Calculated properties

r2SCAN+rVV10 gives cadmium atom replacing tungsten in a free-standing 2H-WSe₂ monolayer (remark: a lower bound, as the guest's own compounds aren't counted; not checked against measurements) a formation energy of the neutral defect (W-rich, Cd from hcp Cd) of 4.47 eV and a formation energy of the neutral defect (Se-rich, Cd from hcp Cd) of 2.85 eV.
HSE predicts that an adatom of Pt on free-standing monolayer 1T-PtSe2 (remark: a hybrid suits the metal reservoir poorly; not checked against measurements) has an E_form (neutral, fcc Pt reference) of 2.19 eV, a neutral-state formation energy at the Pt-rich chemical potential limit of 2.19 eV and a neutral-state formation energy at the Se-rich chemical potential limit of 3.74 eV.
HSE gives Br_S defect in a free-standing GaS monolayer (remark: a lower bound, as the guest's own compounds aren't counted; not checked against measurements) a zero-charge defect formation energy, gallium-rich growth conditions, solid Br as reference phase of 0.23 eV and a zero-charge defect formation energy, sulfur-rich growth conditions, solid Br as reference phase of 1.78 eV.
HSE gives Al_In defect in a free-standing InSe monolayer (remark: a lower bound, as the guest's own compounds aren't counted; not checked against measurements) a formation energy of the neutral defect under In-rich conditions, with μ_Al referenced to fcc Al of -0.44 eV and a formation energy of the neutral defect under Se-rich conditions, with μ_Al referenced to fcc Al of -1.74 eV.
r2SCAN+rVV10 gives Co-for-N substitution in a suspended h-BN monolayer (remark: depends on the cell's size; not checked against measurements) a formation energy when neutral (from hcp Co and N2 gas) of 7.94 eV.
rev-vdW-DF2 predicts that Bi_S point defect in suspended monolayer 1T-SnS₂ (remark: not checked against measurements) has a formation energy in the 0 charge state from solid Bi and α-S of 2.08 eV.
HSE gives Ir on Pd's site in free-standing monolayer PdSe2 (pentagonal) (remark: a hybrid suits the metal reservoir poorly; not checked against measurements) a formation energy when neutral (from fcc Ir and fcc Pd) of 1.46 eV.
rev-vdW-DF2 gives Cl_Se point defect in suspended monolayer 1T-ZrSe₂ (remark: depends on the cell's size; a lower bound, as the guest's own compounds aren't counted; not checked against measurements) a defect formation energy in the neutral charge state, Zr-rich limit, Cl₂ gas as the Cl reservoir of -2.95 eV and a defect formation energy in the neutral charge state, Se-rich limit, Cl₂ gas as the Cl reservoir of -1.00 eV.
r2SCAN+rVV10 gives cobalt atom replacing selenium in a free-standing 2H-MoSe₂ monolayer (remark: a lower bound, as the guest's own compounds aren't counted; not checked against measurements) a formation energy of the neutral defect (Mo-rich, Co from hcp Co) of 2.88 eV and a formation energy of the neutral defect (Se-rich, Co from hcp Co) of 3.90 eV.
r2SCAN+rVV10 gives an adatom of W on free-standing monolayer WS2 (2H) under 2% biaxial compression (remark: the same atoms are lower as another defect; not checked against measurements) an E_form (neutral, bcc W reference) of 7.00 eV, a neutral-state formation energy at the W-rich chemical potential limit of 7.00 eV and a neutral-state formation energy at the S-rich chemical potential limit of 9.51 eV.
r2SCAN+rVV10 gives scandium atom replacing molybdenum in a free-standing 2H-MoTe₂ monolayer (remark: a lower bound, as the guest's own compounds aren't counted; not checked against measurements) a formation energy of the neutral defect (Mo-rich, Sc from hcp Sc) of -0.83 eV and a formation energy of the neutral defect (Te-rich, Sc from hcp Sc) of -1.49 eV.
HSE predicts that niobium atom replacing tungsten in a free-standing 2H-WTe₂ monolayer (remark: depends on the cell's size; a lower bound, as the guest's own compounds aren't counted; not checked against measurements) has a formation energy at q = 0 under tungsten-rich conditions with body-centered cubic niobium as the Nb source of -1.21 eV and a formation energy at q = 0 under tellurium-rich conditions with body-centered cubic niobium as the Nb source of -1.60 eV.
rev-vdW-DF2 predicts that a vacancy of Mo in free-standing monolayer MoS2 (2H) under 2% biaxial compression (remark: not checked against measurements) has an E_form (neutral, bcc Mo reference) of 7.10 eV, a neutral-state formation energy at the Mo-rich chemical potential limit of 7.10 eV and a neutral-state formation energy at the S-rich chemical potential limit of 4.46 eV.
HSE gives Cr_Hf point defect in suspended monolayer 1T-HfSe₂ (remark: depends on the cell's size; a hybrid suits the metal reservoir poorly; a lower bound, as the guest's own compounds aren't counted; not checked against measurements) a formation energy at q = 0 under hafnium-rich conditions with body-centered cubic chromium as the Cr source of 3.00 eV and a formation energy at q = 0 under selenium-rich conditions with body-centered cubic chromium as the Cr source of -1.65 eV.
rev-vdW-DF2 gives free-standing single layer of MoSi₂N₄ with one Mo atom missing (remark: not checked against measurements) an E_form (neutral, bcc Mo reference) of 8.17 eV.